First-principles data

DFT-r2SCAN predicts that a zirconium atom occupying an aluminum lattice site paired with a fluorine atom occupying an oxygen lattice site in alpha-Al₂O₃ (charge -2, atom: Zr with 5 O at 2.10 to 2.47 Å, 1 F at 2.20 Å and 1 Al at 2.60 Å, part of the defect) has a ground-state Bader charge of Zr of 1.28 e. r2SCAN on r2SCAN+rVV10 geometries predicts that a surface Zr atom (bonded to 5 O, and to F of the adsorbate; 0.7 Å below the adsorbate-free surface's top heavy atom) beside the adsorbed product of the step WF5* → WF4* + F* (earlier: WF6 dissociates at its bond to F) on bare (1̄11) surface of monoclinic ZrO₂ (surface coverage 0.75 nm⁻²) (remark: the product may have lower forms) has a Bader charge on Zr in the ground state of 2.65 e and a final-state Bader charge of Zr, including the core-hole charge of 2.73 e. r2SCAN on r2SCAN+rVV10 geometries predicts that a Zr atom (in C9H17N2Zr; bonded to 2 N and 5 C, and to 2 O of the surface) of the adsorbed product of the step O-H* + ZrCp(NMe2)3 → O-Zr(C5H5)(NMe2)2* + HNMe2 on HfO₂(1̄11) (monoclinic, hydroxylated, 2.3 terminal OH + 2.3 bridging OH + 2.3 H₂O per nm²) (surface coverage 0.76 nm⁻²) (remark: the product may have lower forms) has a Bader charge on Zr in the ground state of 2.39 e, a final-state Bader charge of Zr, including the core-hole charge of 2.28 e and an adsorbate Bader electron gain in the core-hole state (overstates charge transfer) of 0.22. DFT-r2SCAN predicts that an oxygen vacancy paired with a tantalum atom occupying a hafnium lattice site in HfZrO₄ (Pc, no. 7) (polar orthorhombic phase, Hf and Zr in alternate (001) planes, charge -1, on the O site with 2 Hf at 2.12 to 2.24 Å and 2 Zr at 2.15 to 2.26 Å, atom: Zr with 6 O at 2.06 to 2.27 Å, 2.1 Å from the defect) (remark: the vacancy's electrons may be shared out unevenly) has a ground-state Bader charge of Zr of 2.27 e and a Zr Bader charge variation ΔQ with respect to the perfect lattice of -0.40 e.